DFT results

Q: What does r²SCAN with HSE06 band edges give for P_i in CuAu-ordered GaAs0.5P0.5 (under the most favorable growth conditions for the defect)?
A: The defect formation energy at the valence band maximum (q = +3) is 3.53 eV, the defect formation energy at the valence band maximum (q = +2) is 3.22 eV, the defect formation energy at the valence band maximum (q = +1) is 2.87 eV, the defect formation energy at the valence band maximum (q = 0) is 3.42 eV and the defect formation energy at the valence band maximum (q = -1) is 4.42 eV.